Q: What does PBEsol on HSE06 geometries give for a Mg dopant on a Si site neighboring Cu in an interstitial position in alpha-quartz SiO2 (space group P3221) (charge +2, spin 3/2, about C1 symmetry, nucleus: O with 2 Si at 1.60 to 1.63 Å, 5.28 Å from the atom with the most spin)?
A: The ¹⁷O A_iso is -2.06 MHz, the anisotropic ¹⁷O hyperfine coupling constant b (A∥ = a + 2b) is -7.16 MHz, the eQV_zz/h at the ¹⁷O nucleus is -3.88 MHz and the Voronoi spin population of the atom is 0.127 electrons.

Q: What does PBEsol on HSE06 geometries give for Ti on Ga's site next to interstitial O in β-Ga2O3 (space group C2/m) (charge 0, spin 1/2, on the Ga site with 6 O at a mean 2.00 Å, about C1 symmetry, nucleus: O with 2 Ga at 1.88 to 1.94 Å, 1 Ti at 1.95 Å and 1 O at 1.97 Å, 1.97 Å from the atom with the most spin) (remark: this charge is never the stable one)?
A: The ¹⁷O A_iso is -41.6 MHz, the anisotropic ¹⁷O hyperfine coupling constant b (A∥ = a + 2b) is -52.7 MHz, the eQV_zz/h at the ¹⁷O nucleus is -2.31 MHz and the Voronoi spin population of the atom is 0.310 electrons.